DFT results

1. NbV2P (space group Cmcm): DFT (r2SCAN) formation energy per atom -0.8 eV/atom
2. CsPdHCl6 (space group P-1): r2SCAN+rVV10 formation energy per atom -1.0 eV/atom